Computed values

formula	symmetry	method	calculated band gap [eV]
NbCu2Zn3	P4/mmm	HSE06 hybrid DFT	0.0